Computed values

According to r2SCAN+rVV10//rev-vdW-DF2, solid C6H14S2Te (SMILES CC(C)S[Te]SC(C)C) (crystal of discrete molecules packed in P-1, 2 f.u. in the primitive cell) (remark: the same calculation in rev-vdW-DF2 missed its lab check on differences between like compounds) has a static sublimation energy without vibrational contributions of 101.7 kJ mol⁻¹ and a heat of sublimation at 298 K of 97.4 kJ mol⁻¹.

At the PBE0-D4//rev-vdW-DF2 level, solid Dy(thd)3(bipy) (crystal of discrete molecules packed in P-1, 2 f.u. in the primitive cell) (remark: the same calculation in rev-vdW-DF2 missed its lab check on differences between like compounds) shows a static sublimation energy without vibrational contributions of 174.6 kJ mol⁻¹, a heat of sublimation at 298 K of 170.3 kJ mol⁻¹ and a D4 vdW part of the vibrationless sublimation energy of 220.1 kJ mol⁻¹.

At the rev-vdW-DF2 level, solid Ta(C5H15N2Si)2(NHtBu)(NtBu) (C5H15N2Si has SMILES CN(C)[N-][Si](C)(C)C) (molecular crystal, space group P21/c, 4 formula units per primitive cell, hypothetical packing copied from the Nb analogue, an ordered model of a disordered crystal) (remark: this method missed its lab check on differences between like compounds; this functional's sublimation energies depend on the pseudopotentials) shows a static sublimation energy without vibrational contributions of 133.9 kJ mol⁻¹, a latent heat of sublimation at 298 K, estimated by subtracting 2RT from the static energy of 128.9 kJ mol⁻¹, an energy required to separate the crystal into isolated molecules frozen at their crystal geometry of 140.5 kJ mol⁻¹ and a negative of the intramolecular strain energy in the crystal of -6.6 kJ mol⁻¹.

At the r2SCAN-D4//rev-vdW-DF2 level, solid FeTi2(OiPr)9Cl (molecular crystal, space group P-1, 2 formula units per primitive cell, an ordered model of a disordered crystal) (remark: the same calculation in rev-vdW-DF2 missed its lab check on differences between like compounds) shows a static sublimation energy without vibrational contributions of 148.5 kJ mol⁻¹, a latent heat of sublimation at 298 K, estimated by subtracting 2RT from the static energy of 143.5 kJ mol⁻¹ and a D4 vdW part of the vibrationless sublimation energy of 104.6 kJ mol⁻¹.

At the PBE0-D4//rev-vdW-DF2 level, solid Ga(C13H25N2)(Me)2 (C13H25N2 has SMILES CC(=CC(C)=NC(C)(C)C)[N-]C(C)(C)C) (molecular crystal, space group Fdd2, 2 formula units per primitive cell, hypothetical packing copied from the Al analogue) (remark: the same calculation in rev-vdW-DF2 missed its lab check on differences between like compounds) shows a static sublimation energy without vibrational contributions of 98.4 kJ mol⁻¹, a latent heat of sublimation at 298 K, estimated by subtracting 2RT from the static energy of 93.5 kJ mol⁻¹ and a D4 vdW part of the vibrationless sublimation energy of 109.8 kJ mol⁻¹.

According to PBE0-D4//rev-vdW-DF2, solid Ni(C11H17O2)2 (C11H17O2 has SMILES C=CCCCCC(C(C)=O)=C(C)[O-]) (crystal of discrete molecules packed in P2/c, 2 f.u. in the primitive cell) (remark: the same calculation in rev-vdW-DF2 missed its lab check on differences between like compounds) has a static sublimation energy without vibrational contributions of 177.4 kJ mol⁻¹, a latent heat of sublimation at 298 K, estimated by subtracting 2RT from the static energy of 172.5 kJ mol⁻¹ and a D4 vdW part of the vibrationless sublimation energy of 180.0 kJ mol⁻¹.

At the PBE0-D4//rev-vdW-DF2 level, solid Al(C8H11N2)2(Me) (C8H11N2 has SMILES CC(C)N=Cc1ccc[n-]1) (crystal of discrete molecules packed in P21/c, 8 f.u. in the primitive cell) (remark: the same calculation in rev-vdW-DF2 missed its lab check on differences between like compounds) shows a static sublimation energy without vibrational contributions of 123.6 kJ mol⁻¹, a latent heat of sublimation at 298 K, estimated by subtracting 2RT from the static energy of 118.7 kJ mol⁻¹ and a D4 vdW part of the vibrationless sublimation energy of 127.3 kJ mol⁻¹.

At the PBE0-D4//rev-vdW-DF2 level, the sublimation 1/2 Ca2(iPr-guan)4(s) → CaC18H40N6(g) (molecular crystal, space group P-1, Z = 2 in the primitive cell, hypothetical structure based on the Sr analogue) (remark: the same calculation in rev-vdW-DF2 missed its lab check on differences between like compounds) shows a static sublimation energy without vibrational contributions of 166.1 kJ mol⁻¹ and a latent heat of sublimation at 298 K, estimated by subtracting 2RT from the static energy of 161.1 kJ mol⁻¹.

According to rev-vdW-DF2, solid Ru(C8H10)(acac)2 (C8H10 has SMILES C1=CC2C=CC1CC2) (molecular crystal, space group P21, 8 formula units per primitive cell) (remark: this method missed its lab check on differences between like compounds; this functional's sublimation energies depend on the pseudopotentials) has a static sublimation energy without vibrational contributions of 128.5 kJ mol⁻¹, a latent heat of sublimation at 298 K, estimated by subtracting 2RT from the static energy of 123.6 kJ mol⁻¹, an energy required to separate the crystal into isolated molecules frozen at their crystal geometry of 135.4 kJ mol⁻¹ and a negative of the intramolecular strain energy in the crystal of -6.9 kJ mol⁻¹.

According to r2SCAN+rVV10//rev-vdW-DF2, solid Zr(C5Me5)2H2 (P21212 molecular crystal, primitive cell of 8 formula units) (remark: the same calculation in rev-vdW-DF2 missed its lab check on differences between like compounds) has a static sublimation energy without vibrational contributions of 127.0 kJ mol⁻¹ and a latent heat of sublimation at 298 K, estimated by subtracting 2RT from the static energy of 122.1 kJ mol⁻¹.

According to r2SCAN-D4//rev-vdW-DF2, solid Fe(C12H28N2)Cl2 (C12H28N2 has SMILES CN(CCN(C)C(C)(C)C)C(C)(C)C) (crystal of discrete molecules packed in C2/c, 2 f.u. in the primitive cell) (remark: the same calculation in rev-vdW-DF2 missed its lab check on differences between like compounds) has a static sublimation energy without vibrational contributions of 134.8 kJ mol⁻¹, a latent heat of sublimation at 298 K, estimated by subtracting 2RT from the static energy of 129.9 kJ mol⁻¹ and a D4 vdW part of the vibrationless sublimation energy of 63.8 kJ mol⁻¹.